{"compound": "monoclinic HfO2", "space_group": "P2_1/c", "system": "substitutional Lu on the Hf site, charge 0, spin 1/2, about C1 symmetry, nucleus: O with 2 Hf at 2.11 to 2.21 Å and 1 Lu at 2.25 Å, with the most spin", "method": "DD-PBE0 on HSE06 geometries", "remark": "a lower, rearranged state exists", "isotropic ¹⁷O hyperfine coupling a [MHz]": -40.8, "axial ¹⁷O hyperfine coupling b (A∥ = a + 2b) [MHz]": -117, "quadrupole coupling eQVzz/h of ¹⁷O [MHz]": -13.9, "net spin on the atom (in its Voronoi cell) [electrons]": 0.779}